TiW3Fe4 (space group Im-3m) by r²SCAN => heat of formation 0.14 eV/atom
Bi$_2$FeO$_5$ (space group P$\bar{1}$) by r²SCAN+U+rVV10 => atomic volume 13.2 Å³/atom
Li$_{14}$SnZn (space group P4/mmm) by r²SCAN => magnetization M 0.00 Bohr magnetons per atom
AuF$_5$Fe (space group C2/c) by r²SCAN+rVV10 => bulk elastic modulus 32 GPa
Cr$_6$MnTe$_{12}$V(0001) surface (space group P312) by r²SCAN => WF 4.53 eV
IrSbTe$_3$ (space group Pc), non-spin-polarized by r²SCAN+rVV10 => heat of formation -0.19 eV/atom
AgCu$_3$S$_8$ (space group R$\bar{3}$) by r²SCAN+rVV10 => atomic volume 16.7 Å³/atom
chalcopyrite GeSb$_2$Zn(0 0 1) surface by r²SCAN (remark: may be polar) => surface energy γ 0.64 J/m^2
La$_3$NbS$_5$ (space group Pnma) by r²SCAN+rVV10 => atomic volume 22.0 Å³/atom
MgO$_2$V (space group Pmmn) by LDA+U => spin-spiral rotation angle per unit length (generalized Bloch theorem) 0 ° per nm
Nb$_3$U (space group P2$_1$/m), non-spin-polarized by r²SCAN => heat of formation 0.01 eV/atom
Ga$_2$ORuS$_2$ (space group I4/mmm) by r²SCAN+rVV10 => magnetization M 0.00 Bohr magnetons per atom